{"compound": "O⁺ fragment ion production via e⁻ + SO₂F₂ → SOF₂ + O⁺ + 2e⁻ in the gas phase", "method": "r²SCAN-D4//ωB97X-D3(BJ)", "remark": "not checked against measurements", "thermochemical threshold at 0 K [eV]": 17.99}
{"compound": "gas-phase dissociative electron attachment e⁻ + MoCp2Br2 → MoCpBr2 + Cp⁻", "method": "PBE0-D3(BJ)//ωB97X-D3(BJ)", "remark": "not checked against measurements", "thermochemical threshold at 0 K [eV]": 0.82}
{"compound": "electron-impact fragmentation of BeBr₂ gas into the cation BeBr⁺ and the atomic anion Br⁻", "method": "r²SCAN-D4//ωB97X-D3(BJ)", "remark": "not checked against measurements", "thermochemical threshold at 0 K [eV]": 10.03}
{"compound": "gas-phase dissociative ionization e⁻ + RuMe(CO) → Ru(CO) + CH3⁺ + 2 e⁻", "method": "r²SCAN-D4//ωB97X-D3(BJ)", "remark": "not checked against measurements", "thermochemical threshold at 0 K [eV]": 12.41}
{"compound": "gas-phase dissociative ionization e⁻ + SeCl(NMe2) → Se(NMe2) + Cl⁺ + 2 e⁻", "method": "B2GP-PLYP-D3(BJ)//ωB97X-D3(BJ)", "remark": "not checked against measurements", "thermochemical threshold at 0 K [eV]": 15.37}
{"compound": "electron-impact fragmentation of ZrCl₃(OCH₂CF₃) gas into the positive ion ZrCl₃⁺ and the negative ion OCH₂CF₃⁻", "method": "r²SCAN-D4//ωB97X-D3(BJ)", "remark": "not checked against measurements", "thermochemical threshold at 0 K [eV]": 10.24}
{"compound": "the gas-phase ion-pair formation e⁻ + CClBrI2 → CClBrI⁺ + I⁻ + e⁻", "method": "ωB97M-V//ωB97X-D3(BJ)", "remark": "not checked against measurements", "thermochemical threshold at 0 K [eV]": 6.37}
{"compound": "gas-phase DEA reaction SiH₂FCl + e⁻ → SiH₂Cl⁻ + F", "method": "PBE0-D3(BJ)//ωB97X-D3(BJ)", "remark": "not checked against measurements", "thermochemical threshold at 0 K [eV]": 4.57}
{"compound": "electron-impact ion-pair formation from gas-phase Pt(CO)₂(NH₃) producing Pt(CO)(NH₃)⁻ and CO⁺", "method": "ωB97M-V//ωB97X-D3(BJ)", "remark": "not checked against measurements; unsure, as CCSD(T) disagrees", "thermochemical threshold at 0 K [eV]": 14.53}
{"compound": "the gas-phase dissociative electron attachment e⁻ + Hf(vinyl)(OMe)3 → Hf(OMe)3⁻ + C2H3", "method": "ωB97M-V//ωB97X-D3(BJ)", "remark": "not checked against measurements", "thermochemical threshold at 0 K [eV]": 3.45}
{"compound": "the gas-phase ion-pair formation e⁻ + ZrF4(thf) → ZrF3(thf)⁺ + F⁻ + e⁻", "system": "thf: tetrahydrofuran", "method": "r²SCAN-D4//ωB97X-D3(BJ)", "remark": "not checked against measurements", "thermochemical threshold at 0 K [eV]": 8.95}
{"compound": "gas-phase dissociative electron attachment e⁻ + NEtMe2 → NMe2 + C2H5⁻", "system": "parent molecule: ethyldimethylamine", "method": "ωB97M-V//ωB97X-D3(BJ)", "remark": "not checked against measurements", "thermochemical threshold at 0 K [eV]": 3.50}
{"compound": "the gas-phase ion-pair formation e⁻ + SiMe(OMe)3 → Si(OMe)3⁺ + CH3⁻ + e⁻", "method": "B2GP-PLYP-D3(BJ)//ωB97X-D3(BJ)", "remark": "not checked against measurements", "thermochemical threshold at 0 K [eV]": 10.08}
{"compound": "gas-phase DEA reaction ReOF + e⁻ → ReF⁻ + O", "method": "PBE0-D3(BJ)//ωB97X-D3(BJ)", "remark": "not checked against measurements", "thermochemical threshold at 0 K [eV]": 5.43}
{"compound": "electron-impact fragmentation of BH₂(OH) gas into the positive ion BH₂⁺ and the negative ion OH⁻", "method": "ωB97M-V//ωB97X-D3(BJ)", "remark": "not checked against measurements", "thermochemical threshold at 0 K [eV]": 12.98}
{"compound": "gas-phase dissociative ionization e⁻ + SiCl3(Me-amd) → SiCl3⁺ + Me-amd + 2 e⁻", "system": "Me-amd: N,N'-dimethylacetamidinato", "method": "PBE0-D3(BJ)//ωB97X-D3(BJ)", "remark": "not checked against measurements", "thermochemical threshold at 0 K [eV]": 12.15}